farringtonite Mg3P2O8 / DFT (r2SCAN) / ε∞: 2.39 / wavenumber of the lowest optical phonon at the Γ point: 107 cm-1 / frequency of the highest optical mode at the Γ point (LO–TO splitting included): 1192 cm-1